With DFT (PBEsol), we obtain for a two-dimensional structure of BrOSc an ionization potential of 7.24 eV.